Computed values

[DFT (PBEsol)] Ag4PdNiSn2 (Pm), -2% biaxial strain in the (001) plane: first-shell Sn bond distance (max.) = 3.158 Å, lattice strain Δd/d0 of the (001) planes = 3.194 %
[DFT (PBE)] SnPbK2Br6 (No. 123), at a pressure of 1 GPa: length of lattice vector a = 5.832 Å, cell parameter along the c axis = 11.66 Å, volumetric mass density = 3.701 g/cm3, nearest-neighbor distance averaged over all atoms = 3.135 Å, min. Sn–1NN distance = 2.875 Å, first-shell Sn bond distance (max.) = 2.916 Å